Crystal; Symmetry; Functional; Result
Ca6AgIn3; P2_1/m, #11; r²SCAN; density of states at the Fermi level 0.35 per eV per atom
Sr2Mo3As3; P-6m2, #187; r²SCAN; "spectral reflectance R(λ) at 450 nm 44 %; spectral reflectance R(λ) at 550 nm 44 %; spectral reflectance R(λ) at 633 nm 44 %; spectral reflectance R(λ) at 650 nm 45 %"